At the DFT (r2SCAN) level, cupromolybdite (Mo2Cu3O9) (remark: the crystal is unstable) shows an energy to give off O2 of 2.81 eV per molecule.